Computed values

DFT-r2SCAN run on ScSi2 [Cmcm] finished: first-shell Sc bond distance (max.) = 2.931 Å
r2SCAN+D3(BJ) run on Sc2Si4O11 [P-1], +0.8% [100] uniaxial strain finished: first-shell Sc bond distance (max.) = 2.087 Å, mean transverse normal strain = -0.254 %
DFT-PBEsol run on Sc3Fe2RuSi3 [Amm2] finished: first-shell Sc bond distance (max.) = 2.924 Å
DFT-r2SCAN run on Y6ScInN8 [P2/m], -0.8% [100] uniaxial strain finished: first-shell Sc bond distance (max.) = 2.340 Å, mean transverse normal strain = 0.180 %
DFT-r2SCAN run on ScTaC2 [Pmmn], -1% [100] uniaxial strain finished: first-shell Sc bond distance (max.) = 2.352 Å, mean transverse normal strain = 0.196 %
DFT-r2SCAN run on GeSc2S2Te2 [Imm2], +0.75% [010] uniaxial strain finished: first-shell Sc bond distance (max.) = 2.971 Å, mean transverse normal strain = -0.075 %
DFT-r2SCAN run on perovskite YScO3, +0.5% [100] uniaxial strain finished: first-shell Sc bond distance (max.) = 2.126 Å, mean transverse normal strain = -0.164 %
DFT-HSE06 run on thortveitite-type Sc2Ge2O7 [C2/m], under 3 GPa finished: first-shell Sc bond distance (max.) = 2.170 Å, ΔV/V = -1.865 %